{"formula": "Hf1 Se1 Te1", "sg": "C2/m", "case": "-0.75% biaxial strain in the (100) plane", "xc": "r2SCAN+D3(BJ)", "distance from tellurium to the furthest atom in its first coordination sphere [Å]": 2.885, "(100) out-of-plane strain [%]": 0.340}
{"formula": "Al1 Cs2 H6 Na1", "sg": "Fm-3m", "xc": "LAK", "volume per atom [A^3/atom]": 16}
{"formula": "NaIn2I3", "sg": "Immm", "xc": "r²SCAN", "lattice parameter a [Å]": 4.721, "lattice parameter b [Å]": 6.854, "c-axis length [Å]": 14.76, "crystallographic density Dx [g/cc]": 4.405, "average nearest-neighbour interatomic distance [Å]": 3.327, "mean separation ⟨d⟩ between iodine and its 6 closest neighbors [Å]": 3.419}
{"formula": "Al1 Ge1 La2", "sg": "C2", "xc": "SCAN", "DOS within ~0.4 eV of EF [states/eV per atom]": 0.799}
{"formula": "Be1 Hg2 S5 Zn2", "sg": "R3m", "xc": "GGA-PBEsol", "calculated lowest direct band-gap energy E_dir [eV]": 0.719}
{"formula": "ordered Ga0.4Al0.6As", "sg": "C2", "xc": "GGA-PBEsol", "G_Hill [GPa]": 40.76, "Hill Young's modulus EH [GPa]": 102.7, "νH": 0.260, "empirically predicted hardness HV [GPa]": 6.155, "polycrystalline P-wave velocity [km/s]": 5.390}
{"formula": "NbVAu8", "sg": "Cmmm", "xc": "WC", "calculated band gap [eV]": 0.0}
{"formula": "Cu1 Nb2 Ru1", "sg": "Fm-3m", "xc": "LDA", "remark": "without LO-TO splitting", "highest optical phonon frequency at Γ [cm-1]": 170}
{"formula": "Hf3 O1 Ta1", "sg": "Pm-3m", "xc": "HISS+SOC", "calculated band gap [eV]": 0.0}
{"formula": "RbNa2TaSe4", "sg": "I-42m", "xc": "AM05", "ΔHf [eV atom⁻¹]": -1.1}
{"formula": "Al2 B3 N5", "sg": "I-4m2", "case": "at 2 GPa", "xc": "TASK", "calculated lowest direct band-gap energy E_dir [eV]": 4.407}
{"formula": "Hf1 O8 Ti1 Zr2", "sg": "Cmm2", "xc": "B3PW91", "calculated lowest direct band-gap energy E_dir [eV]": 4.603}
{"formula": "ordered Cs0.25K0.75Cl", "sg": "Cmmm", "case": "+4.5% biaxial strain in the (010) plane", "xc": "HSE", "lowest optical-branch frequency at the BZ center (negative for an imaginary mode) [cm-1]": 42.25}
{"formula": "Hg2 S1 Te3 Zn2", "sg": "Pm", "case": "at 2 GPa", "xc": "GGA-PBEsol", "calculated band gap [eV]": 0.0}
{"formula": "ordered Be2Si0.5Ge0.5", "sg": "R-3m", "xc": "PET-OMAD-S (machine-learned potential)", "G_Hill [GPa]": 45.60, "Hill Young's modulus EH [GPa]": 117.0, "C11 [GPa]": 168.6, "C12 [GPa]": 58.47, "C13 [GPa]": 44.12, "C33 [GPa]": 180.8}
{"formula": "chlorine", "sg": "P2_1/c", "xc": "LDA", "lowest optical-branch frequency at the BZ center (negative for an imaginary mode) [cm-1]": 54.36}
{"formula": "Na2AsF5", "sg": "I4mm", "xc": "HSE", "crystallographic density Dx [g/cc]": 3.114, "average nearest-neighbour interatomic distance [Å]": 2.024, "lattice parameter a [Å]": 5.812, "c-axis length [Å]": 6.816, "mean Na-site bond distance (CN = 10) [Å]": 2.732}
{"formula": "Pb4 S1 Se2 Te1", "sg": "P4/mmm", "xc": "r²SCAN", "ΔHf [eV atom⁻¹]": -0.6}
{"formula": "ordered Mg0.4Zn0.6Se", "sg": "R3m", "xc": "r²SCAN", "calculated band gap [eV]": 2.2}
{"formula": "CaTaO3", "sg": "P4/mbm", "xc": "LDA", "ΔHf [eV atom⁻¹]": -3.2}
{"formula": "beta-Cr2N", "sg": "P-31m", "xc": "rSCAN", "remark": "doubtful: it includes the strain energy of another functional's geometry", "ΔHf [eV atom⁻¹]": -0.3, "lab value": "formation enthalpy = -30.5 kcal/mol (298 K)"}
{"formula": "RhSn2", "sg": "I4/mcm", "xc": "PET-OMat-S (machine-learned potential)", "ΔHf [eV atom⁻¹]": -0.4}
{"formula": "chalcopyrite beryllium silicon nitride", "case": "+2% biaxial strain in the (110) plane", "xc": "mBEEF", "calculated band gap [eV]": 4.4}
{"formula": "V7Ge", "sg": "Pm-3", "xc": "HISS", "lowest optical-branch frequency at the BZ center (negative for an imaginary mode) [cm-1]": 133.6}